DFT results

AgBC4PN3 [R3m, #160], -1.2% uniaxial strain along [11-20]
functional: hybrid DFT (HSE06)
atomic volume: 20.8 A^3/atom